DFT results

With RPBE//r2SCAN+rVV10, we obtain for the reaction Sc* + F* + CF3COOH(g) → Sc(CF3COO)* + HF(g) at a top Sc atom (originally bonded to 5 F) on 5-coordinated surface site of ScF<sub>3</sub> (100) (1.62 nm² cell) (remark: not checked against measurements; includes a rearrangement of the surface) an energy change on ligand uptake of -0.18 eV. With HSE06 on r2SCAN geometries, we obtain for an O atom (bonded to 3 Ga at 1.89 to 1.97 Å) in glassy Ga<sub>2</sub>O<sub>3</sub> (defect-free, quenched sample 7) (remark: such values missed their lab check; a learned potential made the glass) a C_Q(¹⁷O) of -6.06 MHz. With r2SCAN+rVV10, we obtain for a freestanding (101)-oriented tetragonal ZrO<sub>2</sub> (P42/nmc) thin film with a thickness of 6 cation layers (indexed on a 3.6 × 3.6 × 5.2 Å cell, 1×2 cell, bare, doped with 2 Al for Zr and 1 O vacancy per 91 Å² cell, dopants in the second cation layer) (remark: this method missed its lab check; includes a move of the O vacancy to the surface) an energy of segregation from the centre of the film (negative if exothermic) of -0.517 eV per Al. With transition-state theory on r2SCAN+rVV10, we obtain for the reaction O-H* + InMe3 → O-InMe2* + CH4 (first ligand exchange) on hydroxylated m-ZrO<sub>2</sub>(001) (7.5 bridging OH nm⁻²) (1.07 nm² cell) (remark: this method missed its lab check on barriers) a log_10 k(100 °C) for barrier crossing by the adsorbed reactant (k in s⁻¹) of 7.9, a log_10 k(200 °C) for barrier crossing by the adsorbed reactant (k in s⁻¹) of 9.1, a log_10 k(300 °C) for barrier crossing by the adsorbed reactant (k in s⁻¹) of 9.9 and a log_10 k(400 °C) for barrier crossing by the adsorbed reactant (k in s⁻¹) of 10.4. With RPBE//rev-vdW-DF2, we obtain for the reaction Cu(cyclo[CCHCHCHCH])* → Cu* + cyclo[CCHCHCHCH]* on Al/Cu-terminated θ-CuAl2(101) a reaction barrier measured from the adsorbed reactant of 0.66 eV. With PBEsol on r2SCAN geometries, we obtain for scandium replacing silicon (Sc<sub>Si</sub>) in orthorhombic RhSi (Pnma) (remark: not checked against measurements) a heat of solution of scandium (references: bulk Sc and bulk Si) of 1.10 eV. Calculations on NaTaO<sub>3</sub> perovskite ((001) film at +2% biaxial strain, space group P1) with HSE06 on r2SCAN+rVV10 geometries (remark: not checked against measurements) yield a theoretical band gap of 4.02 eV. Calculations on an ordered monolayer of the carboxylic acid C7H5F9O2 (R-COOH → RCOO* + H*, R = 1H,1H,2H,2H-perfluorohexyl, H* on a surface anion) on clean rutile TiO<sub>2</sub>(110) (3.49 molecules per nm², 2 per cell) with r2SCAN+rVV10 on rev-vdW-DF2 geometries (remark: this kind of calculation missed its lab check; sensitive to the slab's thickness; such changes were mostly too negative; protons moved, so the layer isn't quite the equation's product) yield a work function shift relative to the uncoated surface, from the vacuum potential step in the absence of band bending of 0.16 eV.